First-principles data

Pd1 Pt1 Se2 Te2 (010) surface (space group P2₁/c, no. 14), film 16.3 angstroms in thickness by PET-MAD-S 1.6 (machine-learned potential) → surface energy 0.3 J/m²
Cs2 Pt3 Te4 (space group Fmmm, no. 69), neutral interstitial oxygen atom (Oᵢ), pure-element reservoirs, 36-atom supercell by r2SCAN+D3(BJ)-ATM (remark: doubtful: it includes the strain energy of another functional's geometry) → formation energy -0.4 eV